With PBE0-D3(BJ), we obtain for gaseous SiMe3(CH2Ph) a μ of 0.72 D, a HOMO energy level of -6.58 eV, a calculated E_LUMO − E_HOMO of 6.32 eV, an E_ZPVE of 603.3 kJ mol⁻¹, a standard-state entropy at 298 K of 466 J/(mol K) and a harmonic ν̃ of the most intense IR band of 872 1/cm.